| Formula | Space group | System | Functional | Remark | Substitution energy E<sub>sub</sub> [eV] |
|---|---|---|---|---|---|
| tetragonal Ta-Ir-Cu compound TaIr<sub>2</sub>Cu | I4/mmm, No. 139 | Pd atom occupying an Ir lattice site (Pd<sub>Ir</sub>), sublattice concentration 1/16 | r2SCAN | - | 0.05 |
| tetragonal Mg-Ta-Pd compound MgTaPd<sub>6</sub> | P4/mmm, No. 123 | Mn atom occupying a Mg lattice site (Mn<sub>Mg</sub>), sublattice concentration 1/4 | r²SCAN+rVV10 | - | 0.44 |
| cubic lanthanum rhodium silicide (LaRhSi) | P2<sub>1</sub>3, No. 198 | Ge atom occupying a Si lattice site (Ge<sub>Si</sub>), sublattice concentration 1/8 | r2SCAN | - | 0.24 |
| IrSn | P-3m1 | Be substituting for Sn, 1 in 18 | PBEsol | - | 1.22 |
| tetragonal ordered Sr<sub>0.5</sub>Ca<sub>0.5</sub>Bi<sub>3</sub> | P4/mmm, No. 123 | Y atom occupying a Sr lattice site (Y<sub>Sr</sub>), sublattice concentration 1/4 | r2SCAN | - | 0.37 |
| Sr3ZnPtO6 | R-3c | Sb substituting for Pt, 1 in 4 | HSE06 | doubtful: it includes the strain energy of another functional's geometry | -0.12 |
| tetragonal Zr-Pt-In compound ZrPtIn<sub>5</sub> | P4/mmm, No. 123 | Pd atom occupying a Pt lattice site (Pd<sub>Pt</sub>), sublattice concentration 1/4 | HSE06 | doubtful: it includes the strain energy of another functional's geometry | 0.09 |
| AuCuSn2 | P3m1 | As substituting for Sn (site 4 of 8), 1 in 24 | r2SCAN | - | 0.46 |
| tetragonal yttrium cadmium germanide (Y<sub>2</sub>CdGe<sub>2</sub>) | P4/mbm, No. 127 | Ga atom occupying a Ge lattice site (Ga<sub>Ge</sub>), sublattice concentration 1/12 | LDA | doubtful: it includes the strain energy of another functional's geometry | 0.29 |
| hcp aluminum | P6<sub>3</sub>/mmc, No. 194 | Zn on a lattice site (Zn<sub>Al</sub>), sublattice concentration 1/48 | PET-MAD-S 1.6 (machine-learned potential) | - | 0.17 |
| chalcopyrite cadmium germanium arsenide | I-42d, No. 122 | Te atom occupying an As lattice site (Te<sub>As</sub>), sublattice concentration 1/16 | PBEsol | - | 0.43 |
| orthorhombic pentaniobium trisilicide | Fmmm, No. 69 | Y atom occupying a Nb lattice site (Y<sub>Nb</sub>) (site 3 of 3), sublattice concentration 1/20 | r²SCAN+SOC | doubtful: it includes the strain energy of another functional's geometry | 0.85 |
| La4BiAs2 | P21/m | Al substituting for As, 1 in 8 | HSE06 | - | 3.50 |
| Cd3HgTe4 | I-42m | Sb substituting for Cd (site 2 of 2), 1 in 15 | r²SCAN+D3(BJ)-ATM | doubtful | 2.62 |
| monoclinic In<sub>5</sub>GaP<sub>4</sub>Sb<sub>2</sub> | Pm, No. 6 | Pb atom occupying an In lattice site (Pb<sub>In</sub>) (site 1 of 5), sublattice concentration 1/10 | mBEEF | doubtful: it includes the strain energy of another functional's geometry | 1.37 |
| rhombohedral cadmium cyanamide | R-3m, No. 166 | Hf atom occupying a Cd lattice site (Hf<sub>Cd</sub>), sublattice concentration 1/8 | PET-OMAD-S (machine-learned potential) | - | -3.35 |
| Ta2N | P-31m | Pb substituting for Ta, 1 in 18 | rev-vdW-DF2 | doubtful: it includes the strain energy of another functional's geometry | 5.32 |
| M'-lutetium tantalate | P2/c, No. 13 | Au atom occupying a Ta lattice site (Au<sub>Ta</sub>), sublattice concentration 1/4 | WC | doubtful: it includes the strain energy of another functional's geometry | 12.37 |
| hexagonal tantalum cobalt silicide (Ta<sub>2</sub>Co<sub>3</sub>Si) | P6<sub>3</sub>/mmc, No. 194 | Sb atom occupying a Si lattice site (Sb<sub>Si</sub>), sublattice concentration 1/6 | HSE06 | - | 1.76 |
| trigonal hafnium tin sulfide (HfSnS<sub>4</sub>) | P3m1, No. 156 | Nb atom occupying a Hf lattice site (Nb<sub>Hf</sub>) (site 1 of 2), sublattice concentration 1/6 | r²SCAN+rVV10 | - | 2.43 |
| Mg2CrCo3S8 | R-3m | Sn substituting for Co, 1 in 6 | MACE-MPA-0 (machine-learned potential) | not the ground state | -0.09 |
| trigonal neptunium trihydride | P-3m1, No. 164 | Y atom occupying a Np lattice site (Y<sub>Np</sub>), sublattice concentration 1/12 | r2SCAN | doubtful: it includes the strain energy of another functional's geometry | -0.74 |
| tetragonal cerium silicide (Ce<sub>5</sub>Si<sub>3</sub>) | I4/mcm, No. 140 | Ga atom occupying a Si lattice site (Ga<sub>Si</sub>) (10-fold site), sublattice concentration 1/12 | SevenNet-l3i5 (machine-learned potential) | - | 0.48 |
| D022 NbPd3 | I4/mmm | Y substituting for Nb, 1 in 9 | r²SCAN+rVV10 | - | -1.44 |